DFT results

Formula, Symmetry, Functional, Remark, Excess enthalpy over a mechanical mixture of Pmmm CoNi3Si8 and Pmmm CoPd3Si8 [meV atom⁻¹]
CoNiPd2Si8, Pmmm, LAK, doubtful: it includes the strain energy of another functional's geometry, 10.05